Calculated properties

With RPBE//rev-vdW-DF2, we obtain for the reaction CoCl2* → CoCl* + Cl* on Si-terminated CoSi2(111) (remark: this method puts whole depositions too far uphill) a ΔE of reaction with adsorbates at infinite separation of -0.05 eV. Calculations on the reaction SiI3CH3* → SiI2CH3* + I* on Si-terminated C49-TiSi2(021) (axes a < c < b) with rev-vdW-DF2 (remark: not checked against measurements) yield a ΔE of reaction with adsorbates at infinite separation of -1.45 eV. With optB88-vdW//r2SCAN+rVV10, we obtain for the reaction F* + SiMe3(NMe2) → NMe2* + SiMe3F (SiMe3(NMe2) = (dimethylamino)trimethylsilane) on amorphous Al2O3 with 7.2 F per nm² (1.11 nm² cell) (remark: not checked against measurements; one patch of a glass that a learned potential made; other bonds change too; the slab has a lower form) a ΔE_r for forming the adsorbed products from the non-interacting reactants of -0.58 eV, an overall energy change of reaction from isolated reactants to isolated products of 0.50 eV and a desorption energy E_des of the gas-phase product of 1.08 eV. Calculations on the reaction Si-H + NH3 → Si-NH2 + H2 of one molecule with one Si-H bond in hydrogenated amorphous silicon carbonitride (SiCN:H) with 39% H (modelled as Si36N22C28H54) (at one 1.5 Å bond picked for a low transition state, with the attacked Si bonded to 2 H, 1 N and 1 C, and the leaving H to 1 Si) with r2SCAN on r2SCAN+rVV10 geometries (remark: the same calculation in r2SCAN+rVV10 missed its lab check on reaction energies; the glass is a bond-switching model) yield a final-state energy relative to the free reactant molecule and pristine glass (by-product in the gas phase, negative if exoergic) of -0.38 eV. With optB88-vdW//rev-vdW-DF2, we obtain for the reaction CHCCHCHCC* + O* → CCCHCHCC* + OH* on Mo(111) (remark: not checked against measurements) a ΔE of reaction with adsorbates at infinite separation of 0.38 eV. With RPBE//r2SCAN+rVV10, we obtain for the etch step (*Ge)(*GeF)(*Si)SiF + F(g) → (*Ge)(*Si)SiF2 + *GeF• (F• breaking the Si-Ge dimer bond, from the Si side) on Si₀.₅Ge₀.₅(100)-(2×1) with its dimer atoms each bearing one F (site with one Si atom initially bonded to one F (1.59 Å), one Si (2.36 Å) and two Ge (2.39, 2.47 Å), 1.22 nm² surface cell) (remark: not checked against measurements; one random arrangement of the alloy) a reaction energy from the separated reactants to the product of -4.01 eV. With ωB97M-V//r2SCAN+rVV10, we obtain for the reaction BH3(g) → BH2* + H* (dissociative adsorption; BH2 goes to the C atom and H to the Si atom) at two bonded surface atoms (bare Si and bare C) on 4H-SiC (112̄0) surface with the remaining sites H-covered (1.07 nm² surface cell) (remark: not checked against measurements) a reaction energy relative to the separated reactants of -3.24 eV. With ωB97M-V//r2SCAN+rVV10, we obtain for the reaction O-SiH2(NHtBu)* + NH3 → O-SiH2(NH2)* + tBuNH2 (co-reactant's ligand exchange; following O-H* + SiH2(NHtBu)2 → O-SiH2(NHtBu)* + tBuNH2; the grafted Si is bonded to one O of the surface) on OH-terminated α-cristobalite SiO₂(101), 4.9 single SiOH/nm² (1.63 nm² surface cell) (remark: not checked against measurements; the by-product is still bonded) a product-complex energy relative to the separated reactants (products adsorbed, not yet desorbed) of 0.03 eV and a desorption energy E_des (gaseous product) of 0.40 eV. With RPBE//rev-vdW-DF2, we obtain for decomposition of adsorbed CNH₂ to adsorbed NH₂ and adsorbed atomic carbon on Al/Ni-terminated NiAl(110) (remark: not checked against measurements) a ΔE of reaction with adsorbates at infinite separation of -0.08 eV. Calculations on the reaction cyclo[CH2CH2CH2CH2CH2CH]* → cyclo[CH2CH2CH2CH2CHCH]* + H* on Si-terminated hexagonal MoSi2(10-11) with rev-vdW-DF2 (remark: not checked against measurements) yield a ΔE of reaction with adsorbates at infinite separation of -0.13 eV. Calculations on the carbon-depositing step CH₂C* → CH₂* + C* on the (110) face of tungsten with optB88-vdW//rev-vdW-DF2 (remark: not checked against measurements) yield a ΔE of reaction with adsorbates at infinite separation of -0.26 eV. Calculations on the reaction iPrOH → OiPr* + H* (by O-H scission; iPrOH = isopropanol) on Cu(111) (clean surface) (0.88 nm² supercell) with RPBE//r2SCAN+rVV10 (remark: not checked against measurements) yield a ΔE_r for forming the adsorbed products from the non-interacting reactants of 0.62 eV.